Relaxed structures from a DFT study of these cases:
- N on Si's site with added H near the interface of nitrided SiO2 on Si(001)
- N on Si's site near the interface of nitrided SiO2 on Si(001)

They can include metastable forms and reference structures, such as a clean host or a free molecule. Learned potentials proposed many of the starting structures, and made any amorphous part.

A periodic cell (H5N10O79Si168, charge +1), relaxed in HSE06:
262
Lattice="12.1738 0 0 0 12.1738 0 0.1774 0.0424 29.7856" pbc="T T T"
O 0.723 5.739 0.172
O 4.873 9.829 0.195
Si 10.7 11.723 0.34
Si 1.616 0.283 0.381
O 7.213 2.576 0.358
Si 8.759 3.037 0.591
Si 4.012 5.363 0.586
Si 10.761 7.868 0.613
Si 6.366 10.361 0.624
Si 5.777 1.902 0.696
O 1.276 3.389 0.679
Si 8.488 6.98 0.746
Si 3.421 9.264 0.725
Si 0.055 6.323 1.586
Si 9.786 1.243 1.759
Si 1.401 2.188 1.778
Si 10.927 9.868 1.817
Si 4.842 3.648 1.931
Si 8.593 4.951 1.916
Si 3.739 7.277 1.893
Si 7.338 8.627 1.913
Si 6.092 0.02 2.027
Si 2.41 10.916 1.97
Si 11.629 1.824 3.128
Si 10.538 5.427 3.117
Si 1.822 6.74 3.141
Si 8.016 0.596 3.237
Si 6.721 4.302 3.227
Si 0.58 10.287 3.249
Si 3.068 2.952 3.275
Si 5.544 7.899 3.251
Si 9.151 9.267 3.254
Si 4.223 11.622 3.312
Si 11.027 3.628 4.544
Si 2.407 4.865 4.5
Si 9.827 7.309 4.462
Si 12.188 12.175 4.545
Si 7.354 2.445 4.56
Si 6.122 6.087 4.616
Si 1.225 8.49 4.592
Si 4.876 9.737 4.574
Si 3.681 1.222 4.705
Si 8.556 11.001 4.673
Si 9.177 3.057 5.914
Si 0.636 4.257 5.925
Si 4.244 5.465 5.893
Si 7.994 6.703 5.887
Si 11.576 7.899 5.924
Si 3.061 9.11 5.926
Si 6.697 10.35 5.946
Si 1.816 0.596 5.962
Si 5.548 1.819 5.979
Si 10.404 11.585 5.971
Si 9.763 1.234 7.3
Si 1.227 2.439 7.296
Si 4.885 3.661 7.285
Si 8.559 4.887 7.281
Si 12.186 6.081 7.281
Si 3.656 7.281 7.278
Si 7.334 8.512 7.27
Si 10.992 9.725 7.293
Si 2.451 10.93 7.286
Si 6.103 12.14 7.336
Si 3.06 3.031 8.645
Si 6.704 4.293 8.643
Si 10.37 5.507 8.649
Si 1.837 6.683 8.644
Si 5.487 7.894 8.628
Si 9.149 9.132 8.633
Si 0.655 10.308 8.647
Si 7.941 0.583 8.658
Si 11.581 1.836 8.655
Si 4.265 11.494 8.677
Si 3.658 1.18 9.973
Si 7.327 2.439 9.969
Si 10.978 3.679 9.98
Si 2.468 4.869 10.009
Si 6.086 6.113 10.029
Si 9.737 7.326 10.019
Si 1.238 8.493 10.027
Si 8.546 10.93 10.018
Si 12.195 12.145 9.965
Si 4.83 9.645 10.073
Si 1.869 0.496 11.326
Si 5.487 1.772 11.306
Si 9.149 3.085 11.313
Si 0.627 4.278 11.335
Si 6.7 10.286 11.349
Si 10.399 11.549 11.343
Si 4.257 5.514 11.416
Si 7.904 6.73 11.385
Si 11.56 7.977 11.362
Si 3.003 8.956 11.51
Si 9.842 1.267 12.598
Si 1.254 2.388 12.606
Si 12.069 6.104 12.646
Si 6.098 12.134 12.65
Si 4.994 3.676 12.664
Si 8.457 4.863 12.692
Si 7.253 8.508 12.794
Si 10.963 9.771 12.787
Si 2.396 10.857 12.768
Si 3.503 7.103 13.031
Si 3.263 2.645 13.728
Si 7.988 0.673 13.84
Si 11.672 1.829 14.008
Si 10.264 5.5 13.986
Si 4.295 11.427 14.009
Si 6.733 4.235 14.148
Si 9.105 9.181 14.115
Si 5.452 7.871 14.241
Si 0.6 10.309 14.231
Si 1.384 6.319 14.408
Si 11.442 3.885 15.176
Si 3.926 1.14 15.347
Si 7.629 2.425 15.338
N 0.925 4.742 15.319
Si 8.598 11.178 15.299
Si 9.675 7.28 15.388
Si 0.115 0.115 15.527
Si 5.991 5.956 15.566
Si 1.08 8.409 15.639
Si 4.941 9.8 15.603
Si 5.946 1.313 16.572
Si 9.7 2.619 16.636
Si 10.223 0.103 16.675
Si 2.019 1.048 16.684
Si 1.88 4.306 16.703
Si 6.673 11.216 16.652
Si 7.81 6.929 16.762
Si 3.117 8.796 16.84
Si 3.965 5.643 16.868
Si 11.266 8.097 16.901
O 1.813 2.669 16.988
O 3.537 7.22 17.024
O 7.177 8.468 17.021
H 10.691 9.471 16.951
H 5.611 1.85 17.917
O 2.358 0.081 17.976
O 1.141 4.967 17.992
O 9.181 3.306 18.069
N 10.032 11.435 18.207
O 0.458 10.54 18.347
N 7.258 10.838 18.303
O 4.288 5.183 18.398
N 3.009 9.504 18.448
Si 7.063 9.147 18.511
Si 1.995 10.873 18.786
Si 8.529 11.742 19.037
Si 8.416 6.733 19.051
O 5.59 8.842 19.055
O 8.243 1.177 19.172
Si 11.191 7.51 19.236
Si 11.244 10.632 19.186
Si 8.471 2.77 19.442
O 8.184 8.343 19.374
Si 0.955 5.308 19.559
Si 4.1 8.815 19.645
O 7.149 5.968 19.67
N 9.967 6.251 19.671
O 0.448 6.853 19.676
O 7.001 3.393 19.798
Si 3.873 5.655 19.899
O 3.803 7.267 20.02
N 10.989 9.074 20.026
O 11.928 4.398 20.151
O 2.388 5.112 20.283
O 2.014 11.139 20.374
O 11.388 11.743 20.373
Si 6.611 4.767 20.591
O 8.798 11.245 20.555
Si 10.432 4.829 20.662
N 9.454 3.337 20.763
O 5.018 4.949 20.798
O 4.056 9.72 20.985
Si 10.123 11.731 21.389
Si 2.909 10.663 21.638
Si 10.738 9.069 21.766
O 9.877 0.955 22.049
O 7.408 4.949 21.989
O 10.601 5.35 22.203
O 9.429 8.243 22.218
Si 9.329 2.44 22.286
O 3.456 12.011 22.325
O 10.48 10.549 22.396
O 12.032 8.522 22.567
O 2.129 9.777 22.724
O 7.867 2.24 22.997
O 5.843 0.547 23.074
O 10.382 3.048 23.328
Si 7.097 5.638 23.42
Si 11.035 4.504 23.522
O 5.501 5.538 23.499
O 7.497 7.199 23.547
Si 4.316 0.353 23.578
O 0.464 4.42 23.616
Si 0.935 9.155 23.599
Si 8.773 8.194 23.711
Si 7 1.251 23.969
O 2.94 5.244 24.008
O 3.864 1.794 24.19
O 8.385 9.661 24.307
O 7.924 0.087 24.552
O 7.824 4.773 24.574
H 9.734 7.588 24.626
O 1.412 7.954 24.567
O 0.359 10.309 24.557
Si 1.612 4.653 24.718
Si 4.409 5.444 24.653
O 4.191 11.41 24.743
O 10.4 5.066 24.892
O 10.278 11.447 25.103
O 6.208 1.982 25.222
Si 8.721 11.008 25.159
Si 4.654 2.481 25.458
O 4.69 4.101 25.514
O 4.543 6.809 25.505
O 1.909 3.321 25.573
Si 9.025 4.654 25.656
Si 11.656 10.924 25.749
O 1.128 5.688 25.833
Si 0.905 7.255 25.938
O 5.381 9.405 25.908
Si 4.379 10.668 26.15
O 11.512 7.442 26.239
O 9.116 3.166 26.281
Si 5.283 7.877 26.472
O 0.339 12.059 26.503
O 3 10.02 26.716
O 8.342 10.792 26.714
O 6.754 7.363 26.819
N 3.799 2.07 26.923
O 8.756 5.672 26.857
O 11.274 9.876 26.909
Si 2.305 2.941 27.095
O 1.708 7.81 27.209
O 9.224 8.208 27.265
Si 10.823 8.402 27.333
O 4.853 11.765 27.26
O 10.816 1.513 27.523
Si 8.165 7.015 27.497
Si 9.413 2.284 27.613
O 1.178 2.007 27.734
Si 2.882 8.752 27.725
Si 12.253 0.849 27.778
H 7.282 1.37 27.785
O 4.304 7.964 27.762
N 8.245 1.069 27.864
Si 4.214 0.858 28.066
O 2.325 4.238 28.088
Si 8.442 11.568 28.132
O 11.336 8.087 28.819
O 9.529 3.317 28.874
O 9.864 11.344 28.904
O 2.956 0.428 28.997
O 5.348 1.477 29.039
O 7.956 6.784 29.069
O 7.308 10.873 29.057
H 5.095 5.61 29.213
O 2.576 9.185 29.238
N 0.216 0.109 29.362
Si 2.071 4.679 29.641

A periodic cell (H5N10O79Si168, net moment 1 μB), relaxed in HSE06:
262
Lattice="12.1738 0 0 0 12.1738 0 0.1774 0.0424 29.7856" pbc="T T T"
O 0.727 5.75 0.167
O 4.877 9.856 0.193
O 7.22 2.596 0.339
Si 10.709 11.736 0.336
Si 1.623 0.294 0.379
Si 8.767 3.052 0.58
Si 4.012 5.381 0.584
Si 10.772 7.893 0.622
Si 6.373 10.382 0.618
Si 5.787 1.917 0.687
O 1.276 3.397 0.663
Si 8.502 6.993 0.738
Si 3.427 9.282 0.722
Si 0.063 6.341 1.583
Si 9.792 1.262 1.751
Si 1.403 2.204 1.772
Si 10.93 9.892 1.825
Si 4.848 3.665 1.922
Si 8.604 4.969 1.908
Si 3.742 7.298 1.891
Si 7.344 8.645 1.901
Si 6.1 0.041 2.024
Si 2.413 10.932 1.971
Si 11.63 1.85 3.123
Si 10.544 5.453 3.115
Si 1.824 6.768 3.141
Si 8.021 0.625 3.233
Si 6.726 4.333 3.213
Si 5.547 7.928 3.247
Si 3.067 2.977 3.267
Si 9.148 9.295 3.254
Si 0.581 10.316 3.256
Si 4.225 11.649 3.308
Si 12.185 0.034 4.547
Si 7.362 2.484 4.546
Si 11.033 3.657 4.541
Si 2.408 4.892 4.497
Si 9.831 7.34 4.46
Si 6.125 6.116 4.609
Si 1.222 8.518 4.597
Si 4.876 9.767 4.574
Si 3.677 1.25 4.701
Si 8.554 11.033 4.673
Si 9.181 3.092 5.91
Si 0.636 4.292 5.926
Si 4.242 5.501 5.887
Si 7.997 6.733 5.88
Si 11.572 7.935 5.934
Si 3.057 9.149 5.929
Si 6.693 10.389 5.948
Si 1.809 0.633 5.966
Si 5.55 1.871 5.955
Si 10.4 11.624 5.976
Si 6.106 0.033 7.313
Si 9.764 1.277 7.306
Si 1.223 2.479 7.304
Si 4.881 3.7 7.279
Si 8.565 4.92 7.278
Si 12.181 6.114 7.288
Si 3.649 7.316 7.274
Si 7.336 8.543 7.261
Si 10.985 9.768 7.303
Si 2.437 10.968 7.292
Si 3.054 3.086 8.648
Si 6.707 4.325 8.629
Si 5.485 7.935 8.61
Si 9.141 9.162 8.64
Si 4.261 11.596 8.642
Si 7.935 0.632 8.656
Si 11.579 1.884 8.671
Si 10.367 5.536 8.662
Si 1.829 6.728 8.651
Si 0.638 10.354 8.67
Si 12.189 0.027 9.995
Si 3.633 1.247 9.991
Si 7.311 2.479 9.976
Si 10.972 3.719 10.014
Si 2.454 4.916 10.02
Si 6.087 6.144 10.006
Si 9.742 7.358 10.032
Si 1.215 8.528 10.044
Si 4.854 9.753 9.984
Si 8.533 10.97 10.01
Si 5.463 1.843 11.318
Si 9.131 3.103 11.329
Si 6.678 10.343 11.334
Si 10.379 11.571 11.342
Si 1.84 0.611 11.379
Si 0.625 4.328 11.375
Si 4.26 5.574 11.394
Si 7.896 6.748 11.374
Si 11.56 7.958 11.42
Si 3.04 9.145 11.39
Si 9.79 1.262 12.614
Si 6.036 12.173 12.649
Si 1.178 2.471 12.713
Si 4.932 3.725 12.687
Si 8.474 4.898 12.702
Si 12.132 6.106 12.768
Si 3.65 7.375 12.831
Si 7.275 8.555 12.756
Si 10.965 9.801 12.791
Si 2.374 10.947 12.767
Si 7.923 0.654 13.844
Si 3.183 2.773 13.848
Si 4.241 11.504 14.048
Si 11.552 1.857 14.068
Si 6.711 4.247 14.132
Si 10.28 5.434 14.063
Si 1.731 6.844 14.09
Si 9.102 9.191 14.091
Si 5.503 7.951 14.214
Si 0.575 10.42 14.24
Si 7.425 2.361 15.34
Si 9.666 7.279 15.34
Si 8.522 11.144 15.299
Si 3.77 1.181 15.425
Si 11.054 3.709 15.457
Si 5.99 5.993 15.525
Si 12.198 0.156 15.576
Si 1.12 8.554 15.606
Si 4.919 9.833 15.6
N 0.196 4.385 16.173
O 2.881 4.663 16.496
Si 5.797 1.266 16.612
Si 10.111 0.033 16.692
Si 9.395 2.465 16.651
Si 7.821 6.916 16.722
Si 6.619 11.191 16.69
Si 1.912 0.987 16.835
Si 11.288 8.067 16.81
Si 4.062 5.705 16.909
Si 3.13 8.813 16.855
H 10.729 9.447 16.905
O 3.525 7.237 17.011
O 7.168 8.44 17.018
Si 1.448 4.086 17.183
O 1.709 2.464 17.484
H 5.571 1.83 17.968
O 2.377 12.094 17.995
O 8.964 3.217 18.087
N 9.977 11.327 18.219
O 0.443 10.448 18.347
N 7.205 10.77 18.339
O 4.453 5.317 18.431
Si 7.046 9.069 18.522
N 3.013 9.432 18.494
Si 1.97 10.763 18.827
Si 8.438 6.642 19.005
Si 11.242 7.384 19.118
O 5.583 8.726 19.077
Si 8.493 11.643 19.076
Si 11.217 10.52 19.161
O 8.201 1.068 19.266
Si 1.027 5.069 19.313
O 0.506 6.644 19.364
O 8.168 8.244 19.372
Si 8.387 2.671 19.498
O 7.217 5.804 19.624
N 10.002 6.156 19.593
Si 4.101 8.761 19.687
Si 3.897 5.644 19.92
O 6.93 3.259 19.951
O 11.949 4.266 20.019
N 11.034 8.933 19.992
O 3.766 7.245 20.14
O 2.423 5.022 20.182
O 11.366 11.637 20.347
O 1.97 11.036 20.419
Si 6.611 4.706 20.626
Si 10.479 4.724 20.567
O 8.785 11.12 20.586
N 9.459 3.253 20.744
O 5.028 4.943 20.846
O 4.094 9.717 20.997
Si 10.123 11.628 21.385
Si 10.791 8.96 21.732
Si 2.924 10.623 21.657
O 7.424 4.949 22.009
O 9.881 0.856 22.053
O 10.678 5.258 22.107
O 9.487 8.145 22.23
Si 9.369 2.363 22.265
O 3.451 11.992 22.326
O 10.521 10.44 22.373
O 12.1 8.455 22.546
O 2.19 9.732 22.773
O 7.909 2.202 23.001
O 5.85 0.538 23.06
O 10.438 2.976 23.292
Si 7.106 5.636 23.432
Si 11.066 4.448 23.456
O 5.509 5.565 23.51
Si 4.324 0.338 23.567
O 0.492 4.381 23.605
O 7.527 7.19 23.578
Si 0.963 9.115 23.602
Si 8.82 8.164 23.718
Si 7.014 1.228 23.957
O 2.948 5.253 24.024
O 3.874 1.778 24.186
O 8.43 9.64 24.296
O 7.915 0.051 24.549
O 0.362 10.281 24.536
O 7.806 4.757 24.594
O 1.425 7.932 24.599
Si 1.621 4.638 24.715
Si 4.42 5.443 24.661
H 9.77 7.576 24.655
O 4.213 11.398 24.739
O 10.395 5.044 24.801
Si 8.742 10.991 25.148
O 10.294 11.45 25.085
O 6.222 1.966 25.21
Si 4.669 2.468 25.448
O 4.707 4.087 25.501
O 4.551 6.795 25.536
O 1.935 3.31 25.568
Si 9.05 4.652 25.624
Si 11.672 10.918 25.726
O 1.108 5.656 25.835
O 5.404 9.394 25.913
Si 0.917 7.227 25.961
Si 4.392 10.653 26.145
O 9.152 3.172 26.268
O 11.529 7.426 26.276
Si 5.307 7.867 26.484
O 0.354 12.054 26.485
O 3.013 9.992 26.699
O 8.369 10.785 26.709
O 8.819 5.689 26.822
O 6.779 7.348 26.818
N 3.818 2.063 26.919
O 11.288 9.878 26.892
Si 2.325 2.936 27.091
O 1.746 7.764 27.225
O 9.241 8.219 27.278
Si 10.839 8.413 27.343
O 4.853 11.751 27.261
O 10.833 1.51 27.513
Si 8.199 7.007 27.486
Si 9.434 2.288 27.601
O 1.195 2 27.723
Si 2.903 8.737 27.727
Si 12.269 0.842 27.764
N 8.262 1.074 27.847
H 7.301 1.378 27.778
O 4.338 7.97 27.781
Si 4.227 0.852 28.063
O 2.338 4.236 28.083
Si 8.456 11.572 28.121
O 11.357 8.129 28.832
O 9.544 3.321 28.863
O 9.875 11.349 28.899
O 2.967 0.434 28.997
O 5.364 1.473 29.031
O 7.314 10.89 29.047
O 7.989 6.761 29.056
H 5.091 5.63 29.207
O 2.587 9.197 29.229
N 0.227 0.111 29.351
Si 2.075 4.689 29.634

A periodic cell (H5N10O79Si168, net moment 1 μB), relaxed in HSE06:
262
Lattice="12.1738 0 0 0 12.1738 0 0.1774 0.0424 29.7856" pbc="T T T"
O 0.724 5.732 0.172
O 4.877 9.825 0.19
Si 10.702 11.72 0.343
Si 1.62 0.281 0.385
O 7.216 2.573 0.353
Si 8.761 3.034 0.594
Si 4.013 5.359 0.589
Si 10.764 7.866 0.615
Si 6.37 10.356 0.626
Si 5.78 1.9 0.699
O 1.281 3.379 0.673
Si 8.492 6.976 0.749
Si 3.426 9.26 0.726
Si 0.057 6.319 1.589
Si 9.788 1.241 1.761
Si 1.404 2.184 1.781
Si 10.931 9.865 1.819
Si 4.846 3.645 1.934
Si 8.596 4.947 1.918
Si 3.742 7.274 1.894
Si 7.342 8.624 1.915
Si 6.096 0.017 2.028
Si 2.416 10.912 1.971
Si 11.633 1.821 3.13
Si 10.542 5.423 3.118
Si 1.825 6.736 3.143
Si 8.019 0.593 3.24
Si 6.724 4.299 3.231
Si 0.586 10.283 3.249
Si 3.071 2.948 3.279
Si 5.547 7.896 3.253
Si 9.154 9.264 3.256
Si 4.227 11.619 3.315
Si 11.032 3.626 4.547
Si 2.411 4.862 4.504
Si 9.832 7.307 4.463
Si 12.197 12.171 4.544
Si 7.358 2.442 4.565
Si 6.125 6.085 4.62
Si 1.229 8.487 4.595
Si 4.88 9.733 4.577
Si 3.686 1.219 4.709
Si 8.561 10.998 4.676
Si 9.183 3.054 5.917
Si 0.641 4.253 5.93
Si 4.248 5.462 5.899
Si 7.999 6.701 5.89
Si 11.58 7.895 5.927
Si 3.065 9.108 5.93
Si 6.7 10.348 5.949
Si 1.822 0.593 5.967
Si 5.552 1.816 5.985
Si 10.415 11.581 5.968
Si 9.778 1.228 7.295
Si 1.234 2.437 7.303
Si 4.888 3.659 7.292
Si 8.564 4.885 7.284
Si 12.192 6.078 7.286
Si 3.658 7.278 7.282
Si 7.337 8.51 7.274
Si 10.998 9.722 7.295
Si 2.456 10.927 7.291
Si 6.106 12.136 7.341
Si 7.958 0.58 8.647
Si 6.712 4.287 8.646
Si 5.49 7.89 8.632
Si 9.153 9.131 8.637
Si 11.589 1.831 8.66
Si 3.066 3.029 8.657
Si 10.376 5.501 8.654
Si 1.842 6.677 8.654
Si 0.656 10.309 8.652
Si 4.267 11.497 8.686
Si 3.667 1.179 9.986
Si 7.338 2.424 9.956
Si 10.991 3.676 9.988
Si 2.473 4.866 10.024
Si 6.082 6.106 10.032
Si 9.74 7.324 10.02
Si 1.242 8.492 10.03
Si 8.55 10.93 10.021
Si 12.213 12.145 9.975
Si 4.831 9.642 10.076
Si 1.865 0.53 11.346
Si 5.509 1.792 11.296
Si 9.151 3.082 11.305
Si 10.405 11.556 11.343
Si 0.637 4.258 11.355
Si 4.271 5.492 11.435
Si 7.902 6.728 11.381
Si 11.562 7.978 11.364
Si 6.698 10.292 11.352
Si 3.003 8.959 11.518
Si 9.849 1.275 12.604
Si 1.318 2.401 12.65
Si 12.068 6.099 12.64
Si 6.089 12.143 12.644
Si 4.969 3.623 12.661
Si 8.448 4.858 12.685
Si 7.249 8.506 12.791
Si 10.963 9.776 12.786
Si 2.403 10.87 12.765
Si 3.496 7.093 13.031
Si 7.984 0.678 13.831
Si 3.2 2.92 13.94
Si 11.686 1.853 13.998
Si 10.254 5.501 13.972
Si 4.288 11.455 14.025
Si 6.712 4.224 14.12
Si 9.101 9.187 14.11
Si 5.445 7.866 14.239
Si 0.601 10.325 14.226
Si 1.361 6.321 14.418
Si 11.416 3.894 15.183
Si 3.909 1.179 15.309
Si 7.611 2.426 15.332
Si 8.593 11.185 15.292
N 0.865 4.785 15.354
Si 9.666 7.28 15.377
Si 0.117 0.135 15.522
Si 5.976 5.94 15.55
Si 1.075 8.42 15.633
Si 4.936 9.804 15.582
Si 5.916 1.312 16.557
Si 9.682 2.627 16.621
Si 6.662 11.222 16.639
Si 10.221 0.114 16.662
Si 2.034 1.057 16.677
Si 1.874 4.307 16.687
Si 7.796 6.918 16.743
Si 3.119 8.802 16.827
Si 3.948 5.644 16.86
Si 11.259 8.096 16.891
O 1.792 2.675 17
O 3.538 7.229 17.031
O 7.169 8.458 17.013
H 10.673 9.466 16.966
H 5.63 1.843 17.918
O 2.351 0.09 17.984
O 1.15 4.964 17.999
O 9.163 3.309 18.067
N 10.032 11.442 18.201
O 0.458 10.535 18.345
N 7.257 10.836 18.292
O 4.284 5.19 18.394
N 3.012 9.512 18.442
Si 7.064 9.145 18.496
Si 1.995 10.879 18.778
Si 8.415 6.728 19.03
Si 8.526 11.74 19.025
O 5.596 8.842 19.06
O 8.239 1.174 19.183
Si 11.189 7.506 19.223
Si 11.241 10.633 19.172
Si 8.462 2.768 19.435
O 8.186 8.339 19.359
Si 0.957 5.308 19.556
Si 4.1 8.819 19.633
O 7.152 5.968 19.67
N 9.964 6.247 19.663
O 0.442 6.851 19.68
O 6.994 3.39 19.806
Si 3.87 5.661 19.892
O 3.801 7.273 20.02
N 10.985 9.073 20.018
O 11.93 4.399 20.159
O 2.388 5.121 20.293
O 2.01 11.136 20.372
O 11.387 11.738 20.369
O 8.794 11.24 20.547
Si 6.607 4.769 20.585
Si 10.43 4.83 20.652
N 9.45 3.336 20.758
O 5.015 4.957 20.797
O 4.056 9.719 20.981
Si 10.118 11.727 21.376
Si 2.907 10.659 21.629
Si 10.734 9.069 21.752
O 9.874 0.95 22.045
O 7.403 4.948 21.988
O 10.594 5.348 22.199
O 9.427 8.241 22.213
Si 9.33 2.437 22.274
O 3.453 12.005 22.326
O 10.472 10.546 22.39
O 12.026 8.523 22.564
O 2.128 9.775 22.721
O 7.87 2.237 22.996
O 5.843 0.544 23.071
O 10.383 3.042 23.321
Si 7.098 5.636 23.417
Si 11.031 4.5 23.513
O 5.502 5.544 23.501
Si 4.316 0.348 23.574
O 0.461 4.419 23.617
O 7.503 7.196 23.554
Si 0.931 9.154 23.591
Si 8.778 8.192 23.707
Si 7.001 1.249 23.964
O 2.939 5.243 24.007
O 3.864 1.788 24.189
O 8.388 9.657 24.308
O 7.921 0.083 24.553
O 7.82 4.767 24.573
H 9.743 7.59 24.621
O 1.406 7.954 24.563
O 0.36 10.309 24.554
Si 1.61 4.652 24.716
Si 4.408 5.442 24.651
O 4.197 11.407 24.743
O 10.397 5.06 24.887
O 10.278 11.447 25.103
O 6.208 1.98 25.218
Si 8.722 11.006 25.157
Si 4.655 2.477 25.455
O 4.689 4.097 25.509
O 4.54 6.805 25.508
O 1.91 3.321 25.571
Si 9.023 4.649 25.651
Si 11.656 10.922 25.747
O 1.131 5.688 25.831
Si 0.904 7.255 25.935
O 5.383 9.401 25.911
O 11.511 7.436 26.24
Si 4.382 10.667 26.151
O 9.116 3.163 26.281
Si 5.282 7.872 26.474
O 0.339 12.054 26.505
O 3.003 10.019 26.716
O 8.345 10.79 26.714
O 6.752 7.357 26.822
N 3.8 2.068 26.921
O 8.756 5.669 26.853
O 11.273 9.87 26.904
Si 2.306 2.94 27.093
O 1.708 7.813 27.204
O 9.223 8.204 27.261
Si 10.822 8.398 27.332
O 4.856 11.765 27.26
O 10.818 1.51 27.521
Si 8.166 7.01 27.497
Si 9.415 2.281 27.614
O 1.179 2.004 27.728
Si 2.882 8.751 27.726
Si 12.254 0.845 27.779
H 7.285 1.368 27.802
O 4.303 7.961 27.763
N 8.247 1.066 27.865
Si 4.216 0.858 28.067
O 2.326 4.236 28.087
Si 8.445 11.564 28.134
O 11.335 8.085 28.818
O 9.532 3.314 28.875
O 9.869 11.341 28.901
O 2.956 0.429 28.995
O 5.351 1.477 29.038
O 7.962 6.778 29.069
O 7.312 10.869 29.057
H 5.09 5.604 29.21
O 2.578 9.183 29.238
N 0.219 0.107 29.362
Si 2.073 4.674 29.643
